Computed values

[HSE06 hybrid DFT] CuGePS (space group R3m), shear strain of +2.25% between the [1-100] and [11-20] directions (remark: without LO-TO splitting): top zone-centre optical mode = 426 1/cm
[r2SCAN meta-GGA] CdMg2ZnSeTe3 (space group Amm2) (remark: without LO-TO splitting): top zone-centre optical mode = 279 1/cm
[r2SCAN meta-GGA] InAl2AsSb2 (space group P3m1), at the lattice parameters of InGa2AsSb2 (remark: without LO-TO splitting): top zone-centre optical mode = 332 1/cm
[BEEF-vdW] CdSnTeO6 (space group P312), on the lattice of CdGeTeO6 (remark: without LO-TO splitting): top zone-centre optical mode = 687 1/cm